| crystal | space group | case | theory | remark | result |
|---|---|---|---|---|---|
| Ba2AgCu4Sb3 | P-4m2 | - | DFT-r2SCAN | doubtful | density of states within about 0.2 eV of the Fermi energy 0.272 states/eV per atom |
| U2Co3Al | P63/mmc | - | DFT-HSE06 | - | computed bandgap energy 0.0 eV |
| MgZn5S6 | C222 | -3% [001] uniaxial strain | GW (G0W0 from PBEsol) | - | computed minimum direct band gap 3.403 eV; optical transition energy (median) 7.555 eV |
| Mg2CdSn3O6 | Cm | +6.75% shear deformation between [100] and [010] | HSE06+D3 | - | mean nearest-neighbour distance 2.053 Å; shortest Sn–neighbor distance in the first coordination shell 2.084 Å; longest Sn–X distance (X = first-shell neighbor) 2.215 Å |